DFT results

r²SCAN predicts that V8ThLu7O24 in No. 6 has a volume of 11 Å³/atom. r²SCAN predicts that Tl2ZnB2O5 in C2/c has a volume of 15 Å³/atom.